At the WC level, Ba3SnTi2O9 (P4/mmm) (at 4 GPa) shows a calculated smallest direct gap of 2.002 eV.